First-principles data

1. Zr6InBi2 [P-62m]: r²SCAN real part of the dielectric constant at a wavelength of 633 nm -5.3, imaginary relative permittivity (2nk) at 633 nm 19
2. CuKSTe2Zr [Cmcm]: r2SCAN+rVV10 real part of the dielectric constant at a wavelength of 633 nm 14, imaginary relative permittivity (2nk) at 633 nm 7.2
3. Ti2Nb8Mo [C2/m]: r²SCAN real part of the dielectric constant at a wavelength of 633 nm -4.2, imaginary relative permittivity (2nk) at 633 nm 19
4. Al4Ir2Y [Pnma]: r²SCAN real part of the dielectric constant at a wavelength of 633 nm -6.6, imaginary relative permittivity (2nk) at 633 nm 18
5. In4MgPd [Cmcm]: r²SCAN real part of the dielectric constant at a wavelength of 633 nm -23, imaginary relative permittivity (2nk) at 633 nm 30
6. AuLa2Mg4Ni [Amm2]: r²SCAN real part of the dielectric constant at a wavelength of 633 nm -7.5, imaginary relative permittivity (2nk) at 633 nm 25
7. GaLa [Pm-3m]: r²SCAN real part of the dielectric constant at a wavelength of 633 nm -2.2, imaginary relative permittivity (2nk) at 633 nm 23
8. AmZn5 [P6/mmm]: r²SCAN real part of the dielectric constant at a wavelength of 633 nm -2.9, imaginary relative permittivity (2nk) at 633 nm 23
9. Ti4C2P [Cmcm]: r²SCAN real part of the dielectric constant at a wavelength of 633 nm 4.9, imaginary relative permittivity (2nk) at 633 nm 15
10. GdRu2U [P4/mmm]: r²SCAN real part of the dielectric constant at a wavelength of 633 nm 3.7, imaginary relative permittivity (2nk) at 633 nm 25
11. Mg2Pd5ZnSi2 [P4/mbm]: r²SCAN real part of the dielectric constant at a wavelength of 633 nm -6.5, imaginary relative permittivity (2nk) at 633 nm 9.6
12. Au4Zn5 [I4/mmm]: r²SCAN real part of the dielectric constant at a wavelength of 633 nm -23, imaginary relative permittivity (2nk) at 633 nm 16
13. MoPRu [P-62m]: r²SCAN real part of the dielectric constant at a wavelength of 633 nm 4.6, imaginary relative permittivity (2nk) at 633 nm 32
14. W3CrB3 [Cmcm]: r²SCAN real part of the dielectric constant at a wavelength of 633 nm -6.2, imaginary relative permittivity (2nk) at 633 nm 20
15. As2NZr6 [C2/m]: r²SCAN real part of the dielectric constant at a wavelength of 633 nm 4.7, imaginary relative permittivity (2nk) at 633 nm 23
16. TiPdAuIn [F-43m]: r²SCAN real part of the dielectric constant at a wavelength of 633 nm 7.8, imaginary relative permittivity (2nk) at 633 nm 12
17. BiSbZr4 [I4mm]: r²SCAN real part of the dielectric constant at a wavelength of 633 nm -1.9, imaginary relative permittivity (2nk) at 633 nm 15
18. Al2Co [P4/mmm]: r²SCAN real part of the dielectric constant at a wavelength of 633 nm 3.1, imaginary relative permittivity (2nk) at 633 nm 5.6
19. LuGa3 [Pm-3m]: r²SCAN real part of the dielectric constant at a wavelength of 633 nm -13, imaginary relative permittivity (2nk) at 633 nm 35
20. FeSc2Y [P4/mmm]: r²SCAN real part of the dielectric constant at a wavelength of 633 nm -2.4, imaginary relative permittivity (2nk) at 633 nm 15
21. Sr2NiPt3Al4 [P-4m2]: r²SCAN real part of the dielectric constant at a wavelength of 633 nm -9.7, imaginary relative permittivity (2nk) at 633 nm 17
22. B2Ru2Y [I4/mmm]: r²SCAN real part of the dielectric constant at a wavelength of 633 nm 6.7, imaginary relative permittivity (2nk) at 633 nm 11
23. Cu3Zn7 [C2/m]: r²SCAN real part of the dielectric constant at a wavelength of 633 nm -19, imaginary relative permittivity (2nk) at 633 nm 23
24. Ga4Zn2Zr3 [C2/m]: r²SCAN real part of the dielectric constant at a wavelength of 633 nm 5.3, imaginary relative permittivity (2nk) at 633 nm 19